DFT results

Within r2SCAN+rVV10, amorphous hafnium lanthanum oxynitride (Hf$_{0.82}$La$_{0.18}$O$_{1.611}$N$_{0.199}$) (remark: a learned potential made the glass) is found to have a gravimetric density of 8.874 g/cm^3, a Young's modulus E of 136 GPa, an average number of nearest neighbors per cation of 6.34, an average bond length of 2.191 Å and a formation energy per atom of -3.50 eV/atom.

amorphous Ti61La31Ta8 oxide was studied in r2SCAN+rVV10 (remark: a learned potential made the glass), where its gravimetric density equals 5.233 g/cm^3, its Young's modulus E equals 99.8 GPa, its average number of nearest neighbors per cation equals 6.27, its average bond length equals 2.174 Å and its formation energy per atom equals -3.48 eV/atom.

amorphous Te-Ge-Sb (25 at.% Ge and 25 at.% Sb, balance Te) was studied in r2SCAN+rVV10 (remark: a learned potential made the glass), where its gravimetric density equals 5.788 g/cm^3, its Young's modulus E equals 28.1 GPa, its mean coordination equals 2.88, its average bond length equals 2.800 Å and its formation energy per atom equals 0.0443 eV/atom.

Within r2SCAN+rVV10, amorphous Te$_{0.41}$Se$_{0.36}$As$_{0.23}$ (remark: a learned potential made the glass) is found to have a gravimetric density of 5.037 g/cm^3, a Young's modulus E of 17.0 GPa, a mean coordination of 2.32, an average bond length of 2.585 Å and a formation energy per atom of 0.0497 eV/atom.

amorphous In$_{0.93}$Si$_{0.07}$O$_{x}$ was studied in r2SCAN+rVV10 (remark: a learned potential made the glass), where its gravimetric density equals 6.576 g/cm^3, its Young's modulus E equals 109 GPa, its average number of nearest neighbors per cation equals 5.52, its average bond length equals 2.132 Å and its formation energy per atom equals -1.88 eV/atom.

Within r2SCAN+rVV10, amorphous Te$_{0.5}$As$_{0.22}$S$_{0.22}$Se$_{0.06}$ (remark: a learned potential made the glass) is found to have a gravimetric density of 4.791 g/cm^3, a Young's modulus E of 18.1 GPa, a mean coordination of 2.29, an average bond length of 2.555 Å and a formation energy per atom of 0.0461 eV/atom.

Within r2SCAN+rVV10, amorphous Zr$_{0.59}$Y$_{0.21}$Ti$_{0.2}$O$_{1.9}$ (remark: a learned potential made the glass) is found to have a gravimetric density of 5.212 g/cm^3, a Young's modulus E of 132 GPa, an average number of nearest neighbors per cation of 6.45, an average bond length of 2.143 Å and a formation energy per atom of -3.65 eV/atom.

amorphous InZnO$_{x}$ (In:Zn = 63:37) was studied in r2SCAN+rVV10 (remark: a learned potential made the glass), where its gravimetric density equals 6.551 g/cm^3, its Young's modulus E equals 105 GPa, its average number of nearest neighbors per cation equals 5.12, its average bond length equals 2.112 Å and its formation energy per atom equals -1.70 eV/atom.

Within r2SCAN+rVV10, amorphous Zr$_{0.63}$Hf$_{0.32}$La$_{0.05}$O$_{1.98}$ (remark: a learned potential made the glass) is found to have a gravimetric density of 6.803 g/cm^3, a Young's modulus E of 130 GPa, an average number of nearest neighbors per cation of 6.52, an average bond length of 2.148 Å and a formation energy per atom of -3.69 eV/atom.

amorphous Cu$_{0.61}$N$_{0.39}$ was studied in r²SCAN (remark: a learned potential made the glass), where its gravimetric density equals 5.655 g/cm^3, its mean coordination equals 7.60, its average bond length equals 2.381 Å and its formation energy per atom equals 0.622 eV/atom.

amorphous Ge48Te52 oxide was studied in r2SCAN+rVV10 (remark: a learned potential made the glass), where its gravimetric density equals 4.921 g/cm^3, its Young's modulus E equals 50.1 GPa, its average number of nearest neighbors per cation equals 4.19, its average bond length equals 1.865 Å and its formation energy per atom equals -1.38 eV/atom.

Within r²SCAN, amorphous Fe57B24Ta19 (remark: a learned potential made the glass) is found to have a gravimetric density of 10.02 g/cm^3, a mean coordination of 11.8, an average bond length of 2.523 Å and a formation energy per atom of -0.0178 eV/atom.